Simulation summary

formula	system	theory	result
aqueous [Zn(C<sub>7</sub>H<sub>3</sub>NO<sub>4</sub>)(H<sub>2</sub>O)<sub>4</sub>] complex	octahedral, singlet, ligand bound by 1 carboxyl O and 1 ring N; ligand, in any protonation state: dipicolinate	B3LYP-D4/C-PCM with no outer waters	d(O–H) of the most positively charged hydrogen 0.971 angstrom; ZPVE 509.4 kJ mol⁻¹; coordination number of the Zn center 6
aqueous [Ta(C3H4O3)(OH)4]⁻	distorted octahedral, singlet, ligand bound by 1 alcohol O and 1 carboxyl O; ligand, in any protonation state: L-lactate	B3LYP-D4/C-PCM with no outer waters	d(O–H) of the most positively charged hydrogen 0.967 angstrom; ZPVE 323.6 kJ mol⁻¹; coordination number of the Ta center 6